First-principles data

Li2CuAs (space group F-43m) by GGA-PBE → mean atomic volume 13.4 Å3/atom
RhOsS3 (space group R32) by r2SCAN meta-GGA → mean atomic volume 16.3 Å3/atom
Rb2AgBrF8 (space group Immm) by r2SCAN meta-GGA → mean atomic volume 16.6 Å3/atom
Tl3MnF5 (space group P63/mcm) by r2SCAN+U → mean atomic volume 17.9 Å3/atom